DFT results

Q: What does MACE-MPA-0 (machine-learned potential) give for L10 PtZn [P4/mmm] (-1.2% biaxial strain in the (001) plane) (remark: without LO-TO splitting)?
A: The maximum zone-center phonon frequency (no LO-TO splitting) is 180 cm-1.